DFT results

Task: estimate the r2SCAN+rVV10 result for TlAg₂CdCl₈ [P2/m, No. 10].
Answer: mean Bader basin volume (Tl) 18.1 Å³, mean Bader basin volume (Ag) 17.9 Å³, mean Bader basin volume (Cd) 15.9 Å³ and mean Bader basin volume (Cl) 28.5 Å³